Simulation summary

crystal & symmetry & case & method & remark & static relative permittivity \\
\hline
CdZn$_3$S$_2$Se$_2$ & R3m, rhombohedral & -1.2% (11$\bar{2}$0) biaxial strain & PBEsol & doubtful & 9.8 \\